DFT results

Task: estimate the HSE06 result for Ni<sub>3</sub>Ti<sub>3</sub>GeSi<sub>2</sub>(10-10) in No. 189 (15.8 Å thick layer).
Answer: computed band gap 0.0 eV

Task: estimate the SOGGA11 result for a neutral tungsten vacancy in Nb-V-W compound NbVW in No. 74 (36-site supercell, all Δμ = 0 relative to the elemental phases) (remark: doubtful: it includes the strain energy of another functional's geometry).
Answer: defect formation energy 2.8 eV

Task: estimate the r2SCAN result for the W-Co-Al compound WCo<sub>2</sub>Al in No. 123.
Answer: lattice constant a 2.707 Å, lattice constant c 6.552 Å, density 11.37 g/cm³, mean distance to the nearest neighbour 2.477 Å and shortest distance between two atoms 2.432 Å

Task: estimate the LDA result for Pt substituting for Cu (site 3 of 3) in PdCu6 in R-3m (1 in 24).
Answer: density of states within about 0.4 eV of the Fermi level 0.320 states/eV per atom

Task: estimate the r2SCAN result for a neutral oxygen interstitial in Co-Cu-Al compound CoCu<sub>2</sub>Al<sub>4</sub> in No. 166 (28-atom supercell).
Answer: density of states within about 0.4 eV of the Fermi level 0.388 states/eV per atom, spin polarisation near the Fermi level -23.73 %, net spin moment of the cell 3.676 μB and largest spin moment on one atom 1.048 μB

Task: estimate the PBEsol result for a neutral potassium vacancy in antifluorite potassium polonide (24-atom supercell).
Answer: net spin moment of the cell 1 μB and largest spin moment on one atom 0.098 μB

Task: estimate the r2SCAN result for the In-Al compound In<sub>6</sub>Al<sub>7</sub> in No. 166.
Answer: bulk modulus 56 GPa

Task: estimate the r2SCAN+SOC result for neutral niobium on the tungsten site (next to 2 Nb and 6 Ta) in Ta-Nb-W compound Ta<sub>2</sub>NbW<sub>3</sub> in No. 65 (36-site supercell, all Δμ = 0 relative to the elemental phases) (remark: doubtful: it includes the strain energy of another functional's geometry).
Answer: defect formation energy 0.2 eV

Task: estimate the r2SCAN result for a (0001)-oriented surface of Cr-Rh compound CrRh<sub>2</sub> in No. 194 (6.4 Å thick layer).
Answer: density of states within about 0.2 eV of the Fermi level 0.671 states/eV per atom

Task: estimate the HSE06 result for In2Al2GaP4As in Imm2.
Answer: energy of formation -0.5 eV per atom

Q: What does PET-OMat-S (machine-learned potential) give for Zr2CSi in Pmn21 (remark: doubtful: it relaxed to a cell whose proportions differ from the given one's by over 8%)?
A: The energy of formation is -0.5 eV per atom.

Q: What does HSE06 give for nickel platinum germanide (NiPt<sub>3</sub>Ge<sub>2</sub>) in No. 26?
A: The density of states within about 0.4 eV of the Fermi level is 0.227 states/eV per atom.